Computed values

Crystal  Space group  Functional  Bulk modulus K [GPa]
Ba2HfS2Se2  I4/mmm  PBEsol  59